Simulation summary

According to HSE06, copper incorporated on the hafnium sublattice in monoclinic hafnia (charge -1, spin 1, about C1 symmetry, nucleus: O with 1 Cu at 2.12 Å and 3 Hf at 2.13 to 2.23 Å, 2.12 Å from the atom with the most spin) (remark: the ground state is unsure) has a site-projected net spin of p character (PAW sphere) of 0.082 electrons.

According to HSE06, aluminum incorporated on the silicon sublattice in alpha-quartz silica (P3221) (charge +1, spin 1, about C2 symmetry, nucleus: O with 2 Si at 1.59 to 1.63 Å, 2.54 Å from the atom with the most spin, mean of 2 alike) (remark: HSE06, which gave the structure, may spread the hole too far) has a site-projected net spin of p character (PAW sphere) of 0.068 electrons.